ordered TiSe1.5Te0.5 (space group P3m1), using the Mo2Se3Te cell parameters
functional: r2SCAN+rVV10
density of states at the Fermi level: 0.555 states/eV per atom

bcc Ti
functional: revPBE
density of states at the Fermi level: 2.292 states/eV per atom
⟨v_F⟩: 2.875 10⁵ m/s

GaAs (space group P63/mmc)
functional: DFT-PBEsol
density of states at the Fermi level: 0.406 states/eV per atom

Pd2CoSi6 (space group Immm), using the CoNi2Si6 cell parameters
functional: DFT-PBE
density of states at the Fermi level: 0.122 states/eV per atom

TaWGeSi3 (space group P4mm)
functional: DFT-PBE
density of states at the Fermi level: 0.221 states/eV per atom

Au2ZnSnTe4 (space group I-42m)
functional: PBEsol+D3
density of states at the Fermi level: 0.211 states/eV per atom

Si2GeC (space group P63mc), +1.5% equibiaxial strain in (0001)
functional: DFT-PBE
density of states at the Fermi level: 0.176 states/eV per atom
energy relative to the unstrained structure: 3.733 meV atom⁻¹
mean in-plane stress σ_∥ (positive = tensile): 2.873 GPa

Sn4Ir3Fe (space group R3)
functional: DFT-PBE
remark: not the ground state
density of states at the Fermi level: 0.595 states/eV per atom
spin polarisation in the vicinity of the Fermi level: -65.61 %
max. atomic spin moment m_s: 1.689 μB

WC-type TaN, +1.2% equibiaxial strain in (0001)
functional: WC+SOC
density of states at the Fermi level: 0.023 states/eV per atom

Cu3CdO4 (space group Pm)
functional: DFT-r2SCAN
density of states at the Fermi level: 0.534 states/eV per atom

TlZnCuSb2 (space group Pmmm)
functional: DFT (LDA)
remark: doubtful
density of states at the Fermi level: 0.495 states/eV per atom

NiPtCoCu (space group Pmmm), +1.5% biaxial strain parallel to (100), zero out-of-plane strain
functional: DFT-PBE
density of states at the Fermi level: 1.268 states/eV per atom
⟨v_F⟩: 2.593 10⁵ m/s
spin polarisation in the vicinity of the Fermi level: -66.95 %
max. atomic spin moment m_s: 1.822 μB